* (010)-oriented Mg2Zn2S3Te surface (space group Cm, monoclinic), 8.0 Å thin film: r2SCAN electron affinity 3.09 eV
* (001)-oriented YScN2 surface (space group I41/amd, tetragonal), 7.0 Å thin film: TASK electron affinity 1.67 eV